amorphous In-Zn-O with In:Zn = 1:1, O atom (of a hydroxyl; neighbours Zn at 2.06 Å (which has 4 O), In at 2.28 Å (6 O), In at 2.29 Å (6 O); H at 0.972 Å; 0.97 Å from the defect) at interstitial H (charge +1; as a hydroxyl; nearest metals Zn at 2.5 Å, In at 2.6 Å, In at 2.6 Å, Zn at 2.6 Å and Zn at 2.9 Å)
functional: HSE06 on r²SCAN geometries
remark: such values missed their lab check; a learned potential made the glass; includes a lasting rearrangement of the glass
quadrupole coupling C_Q of ¹⁷O: -5.58 MHz
field-gradient asymmetry η: 0.33

amorphous oxide with a metal composition of In:Ga:Zn = 1:3:2, O atom (bonded to 2 Ga and 1 Zn; 3.72 Å from the defect) at an O vacancy (charge +2; the missing O was bonded to 1 In and 2 Ga; nearest metals Ga at 2.2 Å, In at 2.6 Å, Ga at 3.0 Å, Zn at 3.4 Å and In at 3.5 Å)
functional: LAK on r²SCAN geometries
remark: such values missed their lab check; a learned potential made the glass; includes a lasting rearrangement of the glass
quadrupole coupling C_Q of ¹⁷O: 4.84 MHz

amorphous In-Ga-O with In:Ga = 3:1, O atom (bonded to 4 In; 3.84 Å from the defect) at interstitial H (charge -1; as a hydroxyl; nearest metals In at 2.4 Å, In at 2.5 Å, In at 2.6 Å, Ga at 2.9 Å and In at 2.9 Å)
functional: r2SCAN meta-GGA
remark: such values missed their lab check; a learned potential made the glass; it may ionize in a larger cell; metals trap two of the electrons, and in HSE06 such forms are almost never as stable as charge +1
quadrupole coupling C_Q of ¹⁷O: 1.80 MHz
field-gradient asymmetry η: 0.59

amorphous oxide with a metal composition of In:Ga:Zn = 2:2:1, O atom (bonded to 2 In and 2 Ga; 2.98 Å from the defect) at interstitial H (charge +1; as a hydroxyl; nearest metals Ga at 2.5 Å, Zn at 2.6 Å, In at 2.8 Å, In at 2.8 Å and In at 3.0 Å)
functional: LAK on r²SCAN geometries
remark: such values missed their lab check; a learned potential made the glass
quadrupole coupling C_Q of ¹⁷O: -3.19 MHz

amorphous oxide with a metal composition of In:Ga:Zn = 2:1:1, O atom (bonded to 2 In and 1 Ga; to 1 In, 1 Ga and 1 Zn without the defect; 2.17 Å from the defect) at an O vacancy holding one H (charge -1; as H on metal; the missing O was bonded to 3 In and 1 Ga; nearest metals In at 1.8 Å, In at 2.4 Å, Ga at 2.6 Å, In at 3.5 Å and In at 3.6 Å)
functional: LAK on r²SCAN geometries
remark: such values missed their lab check; a learned potential made the glass; it may ionize in a larger cell; metals trap two of the electrons, and in HSE06 such forms are almost never as stable as charge +1; includes a lasting rearrangement of the glass
quadrupole coupling C_Q of ¹⁷O: 4.90 MHz

amorphous In-Ga-Zn oxide (In:Ga:Zn = 1:1:2), O atom (bonded to 2 In and 1 Zn; 3.49 Å from the defect) at an O vacancy holding one H (charge -1; as H on metal; the missing O was bonded to 1 In, 1 Ga and 2 Zn; nearest metals In at 1.7 Å, In at 2.1 Å, Zn at 2.2 Å, Ga at 2.7 Å and Zn at 3.2 Å)
functional: r2SCAN meta-GGA
remark: such values missed their lab check; a learned potential made the glass; metals trap two of the electrons, and in HSE06 such forms are almost never as stable as charge +1; includes a lasting rearrangement of the glass
quadrupole coupling C_Q of ¹⁷O: 2.78 MHz
field-gradient asymmetry η: 0.08

amorphous oxide with a metal composition of In:Ga:Zn = 4:1:1, O atom (bonded to 3 In at 2.04 to 2.11 Å), undefected host, quenched structure no. 4
functional: r²SCAN with semicore states
remark: such values missed their lab check; a learned potential made the glass
quadrupole coupling C_Q of ¹⁷O: 6.06 MHz

amorphous oxide with a metal composition of In:Ga:Zn = 10:1:1, O atom (bonded to 2 In and 1 Ga at 1.83 to 2.15 Å), undefected host, quenched structure no. 2
functional: LAK on r²SCAN geometries
remark: such values missed their lab check; a learned potential made the glass
quadrupole coupling C_Q of ¹⁷O: 5.09 MHz

amorphous In-Ga-Zn oxide (In:Ga:Zn = 1:1:4), O atom (neighbours Ga at 1.82 Å (which has 4 O), Zn at 1.94 Å (4 O), Zn at 2.02 Å (4 O); 2.57 Å from the defect) at interstitial H (charge -1; as H on metal; nearest metals Zn at 1.6 Å, Zn at 1.8 Å, In at 2.9 Å, Zn at 3.0 Å and In at 3.3 Å)
functional: LAK on r²SCAN geometries
remark: such values missed their lab check; a learned potential made the glass; usually not the lowest form at this charge
quadrupole coupling C_Q of ¹⁷O: 4.51 MHz
field-gradient asymmetry η: 0.64

amorphous Ga2O3, O atom (bonded to 3 Ga at 1.86 to 1.93 Å), defect-free, quenched sample 4
functional: HSE06 on r²SCAN geometries
remark: such values missed their lab check; a learned potential made the glass
quadrupole coupling C_Q of ¹⁷O: 5.94 MHz

amorphous In-Ga-Zn oxide (In:Ga:Zn = 1:2:1), O atom (neighbours Ga at 1.85 Å (which has 4 O), Ga at 1.99 Å (5 O), In at 2.24 Å (6 O), In at 2.47 Å (6 O); 2.54 Å from the defect) at an O vacancy (charge +2; the missing O was bonded to 1 In and 2 Ga; nearest metals Ga at 2.1 Å, In at 2.4 Å, Ga at 2.5 Å, Ga at 3.2 Å and Ga at 3.4 Å)
functional: r2SCAN meta-GGA
remark: such values missed their lab check; a learned potential made the glass
quadrupole coupling C_Q of ¹⁷O: 3.75 MHz
field-gradient asymmetry η: 0.51

amorphous In-Ga-Zn oxide (In:Ga:Zn = 2:1:2), O atom (bonded to 3 In and 1 Zn; 2.64 Å from the defect) at an O vacancy holding one H (charge +1; as H on metal; the missing O was bonded to 3 In and 1 Ga; nearest metals Ga at 1.8 Å, In at 2.4 Å, In at 2.5 Å, In at 2.5 Å and Ga at 3.6 Å)
functional: HSE06 on r²SCAN geometries
remark: such values missed their lab check; a learned potential made the glass
quadrupole coupling C_Q of ¹⁷O: -1.91 MHz

amorphous In-Ga-O with In:Ga = 2:1, O atom (bonded to 2 In and 1 Ga; 3.77 Å from the defect) at an O vacancy holding one H (charge +1; as H on metal; the missing O was bonded to 2 In and 1 Ga; nearest metals Ga at 1.9 Å, In at 2.0 Å, In at 2.1 Å, Ga at 3.4 Å and In at 3.6 Å)
functional: LAK on r²SCAN geometries
remark: such values missed their lab check; a learned potential made the glass
quadrupole coupling C_Q of ¹⁷O: 5.34 MHz

amorphous In-Ga-O with In:Ga = 1:5, O atom (bonded to 3 Ga; 3.18 Å from the defect) at an O vacancy (charge 0; the missing O was bonded to 3 Ga; nearest metals Ga at 1.5 Å, Ga at 1.6 Å, Ga at 2.2 Å, Ga at 3.5 Å and Ga at 3.9 Å)
functional: HSE06 on r²SCAN geometries
remark: such values missed their lab check; a learned potential made the glass
quadrupole coupling C_Q of ¹⁷O: -4.62 MHz

In2O3 in the amorphous phase, O atom (bonded to 3 In; to 4 In without the defect; 3.91 Å from the defect) at an O vacancy (charge +2; the missing O was bonded to 4 In; nearest metals In at 2.2 Å, In at 2.4 Å, In at 2.4 Å, In at 2.7 Å and In at 4.0 Å)
functional: LAK on r²SCAN geometries
remark: such values missed their lab check; a learned potential made the glass
quadrupole coupling C_Q of ¹⁷O: 3.53 MHz

low-density amorphous InGaZnO4 (5.53 g/cm³), O atom (bonded to 2 In and 1 Ga at 1.89 to 2.16 Å), undefected host, quenched structure no. 7
functional: r²SCAN with semicore states
remark: such values missed their lab check; a learned potential made the glass
quadrupole coupling C_Q of ¹⁷O: 5.55 MHz